Calculated properties

Q: What does DFT-HSE06 give for Mo$_{\mathrm{In}}$–F$_{\mathrm{i}}$ in bixbyite In$_2$O$_3$?
A: The (+1/0) level relative to the valence band maximum is 2.56 eV and the donor ionization energy (+1/0) is 0.05 eV.

Task: estimate the r2SCAN+rVV10 result for a (001)-oriented chalcostibite-type CuSbSe$_2$ surface (Sb-terminated, with Se beneath).
Answer: surface energy γ 0.38 J m⁻²